- Sn<sub>2</sub>PtS<sub>4</sub>Se<sub>2</sub>, free-standing 2D crystal, -0.8% biaxial strain in its plane: HSE06@PBE electron affinity 4.63 eV
- ordered Hf<sub>0.75</sub>Ti<sub>0.25</sub>Se<sub>2</sub>, free-standing 2D crystal, +1% uniaxial strain in its plane, at right angles to a shortest lattice vector, other dimensions held: HSE06 electron affinity 5.01 eV
- Ge<sub>2</sub>BiSb<sub>3</sub>Te<sub>8</sub>, free-standing 2D crystal, +0.75% biaxial strain in its plane: PBE0@PBE (remark: doubtful) electron affinity 3.92 eV
- ordered PbS<sub>0.5</sub>Se<sub>0.5</sub>, free-standing 2D crystal: PBE0@PBE (remark: doubtful) electron affinity 2.59 eV
- Cd2SSe, sheet: PBE (remark: doubtful) electron affinity 4.54 eV
- ordered Bi<sub>2</sub>S<sub>1.5</sub>Te<sub>1.5</sub>, free-standing 2D crystal, +3% uniaxial strain in its plane, at right angles to a shortest lattice vector: HSE06 (remark: doubtful) electron affinity 4.31 eV
- ordered In<sub>0.5</sub>Ga<sub>0.5</sub>Te, free-standing 2D crystal: PBEsol (remark: doubtful) electron affinity 3.91 eV
- Hf<sub>2</sub>ZrS<sub>2</sub>Se<sub>4</sub>, free-standing 2D crystal: PBEsol electron affinity 5.11 eV
- ordered Mg<sub>0.5</sub>Cd<sub>0.5</sub>Cl<sub>2</sub>, free-standing 2D crystal: PBEsol electron affinity 3.60 eV
- InTe, free-standing 2D crystal: HSE06@PBE electron affinity 3.48 eV
- MoS<sub>2</sub>, free-standing 2D crystal: AM05 electron affinity 4.05 eV
- PbSnS<sub>2</sub>, free-standing 2D crystal, +0.75% biaxial strain in its plane: WC (remark: doubtful) electron affinity 3.48 eV